DFT results

PBEsol predicts that BaSrHf2O6 (Pmm2) has a ρ of 7.971 g/cm^3, a mean NN distance of 2.226 Å, a lattice parameter along the a axis of 4.133 Å, a b of 8.266 Å, a unit-cell parameter c of 4.134 Å and a mean distance between the hafnium site and the 6 closest atoms of 2.067 Å.
PBEsol gives AlPO4 (aluminium orthophosphate) (P-421m, No. 113) a ρ of 4.182 g/cm^3, a mean NN distance of 1.721 Å, a lattice parameter along the a axis of 4.336 Å, a unit-cell parameter c of 5.152 Å and a mean distance between the phosphorus site and the 6 closest atoms of 1.737 Å. As measured, AlPO4 (berlinite, P3121) has a density of 2.56 g/cm³.